DFT results

Compound  Space group  Method  Result
trigonal K2GeF6  -  r2SCAN  hole mass (in the ab plane) 12 m_e; hole mass (along c) 24 m_e
InNbO4  Cmmm  r2SCAN  hole mass (along c) 1.9 m_e; hole mass (along a) 2.0 m_e; hole mass (along b) 2.3 m_e
YVSeS3  P-1  r2SCAN+rVV10  hole mass (at 12° from b) 0.98 m_e; hole mass (at 16° from [10−1]) 2.8 m_e; hole mass (at 17° from [101]) 5.2 m_e
C12H8CuN4S2  C2/c, no. 15  r2SCAN+rVV10  hole mass (along [10−1]) 6.4 m_e; hole mass (at 15° from [101]) 11 m_e
TlPb2InBr6  R3, no. 146  r2SCAN+rVV10  hole mass (in the ab plane) 2.8 m_e; hole mass (along c) 1.8 m_e
SrLaCrSnO6  Pc  r2SCAN+U  hole mass (along b) 3.3 m_e; hole mass (at 3° from a) 3.4 m_e; hole mass (at 3° from the normal to the ab plane) 4.9 m_e
TlSc(SeO4)2  C2/m, no. 12  r2SCAN  hole mass (at 16° from c) 2.5 m_e; hole mass (along b) 3.4 m_e; hole mass (at 16° from the normal to the bc plane) 8.6 m_e
CrP3O9  P2_1/c, no. 14  r2SCAN+U  hole mass (along a) 4.3 m_e
Na3VO3Se  R3c, no. 161  r2SCAN  hole mass (in the ab plane) 32 m_e; hole mass (along c) 2.0 m_e
rhombohedral Al4C3  R-3m  r2SCAN  hole mass (in the ab plane) 1.4 m_e; hole mass (along c) 6.3 m_e
In2MoSbO8  Cmmm, no. 65  r2SCAN+U  hole mass (along c) 1.1 m_e; hole mass (along a) 1.6 m_e; hole mass (along b) 4.7 m_e
PmTb2HoN4  P2/m, no. 10  r2SCAN  hole mass (along b) 0.45 m_e; hole mass (along [101]) 0.46 m_e; hole mass (along [10−1]) 0.54 m_e
LiBaLaTe3  Cmcm, no. 63  r2SCAN+rVV10  hole mass (along b) 0.77 m_e; hole mass (along a) 1.1 m_e; hole mass (along c) 1.2 m_e
C16H12CdN2O8  P2/c, no. 13  r2SCAN+rVV10  hole mass (along b) 9.5 m_e; hole mass (at 4° from the normal to the bc plane) 25 m_e
CsPb2BiBr8  P2/m, no. 10  r2SCAN+rVV10  hole mass (at 16° from the normal to the ab plane) 0.71 m_e; hole mass (along b) 1.0 m_e; hole mass (at 16° from a) 1.5 m_e
BaP2S6  C2/c  r2SCAN+rVV10  hole mass (at 6° from a) 0.85 m_e; hole mass (at 6° from the normal to the ab plane) 2.8 m_e; hole mass (along b) 16 m_e